{"compound": "Nb2Sn3S6Se4", "space_group": "Cm", "system": "sheet, 2 layers", "method": "TASK", "remark": "doubtful", "electron affinity χ [eV]": 5.36}
{"compound": "Ga₃InN₂As₂", "space_group": "R3m", "system": "(112̄0) facet, 5.4 Å film", "method": "DFT-r2SCAN", "electron affinity χ [eV]": 4.49}